First-principles data

## Zn3InSi (space group Cmcm)
r²SCAN results
theoretical VBM–CBM gap: 0.0 eV